DFT results

Formula & System & Functional & Remark & Thermochemical threshold energy at 0 K [eV] \\
\hline
gas-phase dissociative electron attachment e⁻ + TMCTS → C4H15O4Si4⁻ (SMILES C[Si]1O[SiH](C)O[SiH](C)O[SiH](C)O1) + H & parent molecule: 2,4,6,8-tetramethylcyclotetrasiloxane & r2SCAN-D4//ωB97X-D3(BJ) & not checked against measurements & 2.52 \\
electron-impact ion-pair formation of Mn⁺ and H⁻ from gas-phase MnH & - & PBE0-D3(BJ)//ωB97X-D3(BJ) & not checked against measurements; a ground state's spin is unsure & 8.29 \\
the gas-phase dissociative ionization e⁻ + ZrMeCl3 → ZrMeCl2 + Cl⁺ + 2 e⁻ & - & B2GP-PLYP-D3(BJ)//ωB97X-D3(BJ) & not checked against measurements & 18.05 \\
gas-phase formation of the bare P⁺ ion via e⁻ + P(NH2) → P⁺ + NH2 + 2e⁻ & - & PBE0-D3(BJ)//ωB97X-D3(BJ) & not checked against measurements; a ground state's spin is unsure & 13.71 \\